Computed values

We ran HSE06 on the (110) face of C₃N₂Ti₆ (C2/m) (4.3-Å-thick slab) and found that its work function is 2.91 eV.
When the neutral point defect V_Sr in CrCuS₃Sr (P2₁/m) (vs. pure elements, 24 atoms/cell) is calculated with PET-OMat-S (machine-learned potential), the formation energy is 4.12 eV.
When the point defect Ga_Si in C₄SiTaZr₂ (P3m1) (1-in-4 replacement) is calculated with rMS-RPBEl, the density of states within about 0.4 eV of the Fermi level is 0.289 states/eV per atom.
We ran r2SCAN on the neutral point defect V_Si (site 6 of 7) in ordered Ge₀.₁₂₅Si₀.₈₇₅ (Pmn2₁) (32-atom cell, Si-rich growth conditions) (remark: doubtful) and found that its formation energy is 3.75 eV.
We ran HSE06 on CdHg₄MgSe₄Te₆Zn₄ (P1) (remark: doubtful: it includes the strain energy of another functional's geometry) and found that its energy of mixing from Zn2CdHg2Se2Te3 and MgZn2Hg2Se2Te3 in the P1 structure is -2.716 meV/atom.
We ran r²SCAN+D3(BJ)-ATM on Al₅PRu₆ (Immm) and found that its density of states within about 0.4 eV of the Fermi level is 0.543 states/eV per atom.
We ran r²SCAN50 on the point defect Ti_Cr in Cr₄MnS₈Zn (I-4m2) (1-in-8 replacement) and found that its calculated gap between filled and empty levels is 4.824 eV, its net spin moment of the cell is 12 μB and its largest spin moment on one atom is 4.556 μB.
We ran SevenNet-l3i5 (machine-learned potential) on a neutral Sc interstitial in MgYSc2O (P4/mmm) (30-atom cell, from the pure elements) and found that its formation energy is 3.00 eV.
We ran PET-OMat-S (machine-learned potential) on Ni₂PdSc₃ (P4/mmm) (remark: without LO-TO splitting) and found that its highest zone-center phonon frequency is 246 cm⁻¹.
We ran HSE06 on the (101) surface of Pt4GaSn (P4/mmm) (10.2 Å film) (remark: doubtful: it includes the strain energy of another functional's geometry) and found that its surface energy is 1.29 J/m².
When the (10-10) face of CdMgS₃Zn (P6₃mc) (10.3-Å-thick slab) is calculated with LDA, the electron affinity is 4.19 eV.
We ran MS-PBEl on KAg3ZrSe3S (R3m) and found that its hole mass (harmonic mean over directions) is 0.784 m_e and its energy of mixing from KAg3ZrSe4 and KAg3ZrS4 in the P-43m structure is -3.765 meV/atom.
When the point defect Li_Zn in CuIr₃Zn₄ (I4/mmm) (25% Li-doped) is calculated with r2SCAN, the density of states within about 0.4 eV of the Fermi level is 0.527 states/eV per atom.
We ran r²SCAN+D3(BJ)-ATM on Ca substituting for Ti in cubic SrTiO3 (Pm-3m) (1 in 8) and found that its net spin moment of the cell is 2 μB and its largest spin moment on one atom is 0.137 μB.
When Sb substituting for Se (next to 3 Ta) in a sheet of TaMoSe4 (1 in 24) is calculated with PBEsol, the calculated widest gap near the Fermi level is 0.874 eV and the calculated gap between filled and empty levels is 0.000 eV.
When the (11-20) face of CN₄Y₅ (R-3m) (6.9-Å-thick slab) is calculated with HSE06 (remark: doubtful), the calculated band gap is 0.48 eV.